First-principles data

r²SCAN+rVV10 run on Bi1 I1 Mg1 Sr1 (#166) finished: E(VB) − E(VB−1) = 0.00 eV
r2SCAN meta-GGA run on Ge5 Pt5 Ta4 (#82) finished: E(VB) − E(VB−1) = 0.08 eV
r2SCAN meta-GGA run on B2 H8 Yb1 (#84) finished: E(VB) − E(VB−1) = 0.00 eV
r²SCAN+rVV10 run on chalcopyrite-ordered InGaAs2 finished: E(VB) − E(VB−1) = 0.00 eV